Calculated properties

Q: What does DFT (r2SCAN) give for an O atom (bonded to 2 In and 2 Ga; 3.64 Å from the defect) at an O vacancy holding one H (charge +1; as H on metal; the missing O was bonded to 1 In and 2 Zn; nearest metals Zn at 1.5 Å, Zn at 1.6 Å, In at 2.5 Å, Ga at 2.9 Å and Zn at 3.4 Å) in InGaZnO4 (amorphous, low density, 5.53 g/cm³) (remark: not checked against measurements; a learned potential made the glass; without the cell's charged background, about 0.2 eV higher per unit of positive charge; with the core hole its sign may differ)?
A: The initial-state oxygen 1s core-electron binding energy minus its mean value in the film without defects is 0.47 eV and the initial-state contribution to the O 1s binding energy shift, referenced to the same atom with no defect present is -0.06 eV.